Cd7Se6Te (R3m), Cd-site Ag (site 5 of 7), 1 out of 21 by r2SCAN => length of lattice vector a 4.364 angstrom, lattice parameter c 75.30 angstrom, doped-site bond distance d_avg, averaged over the 4 nearest neighbours 2.638 angstrom, change in cell volume per atom -0.477 %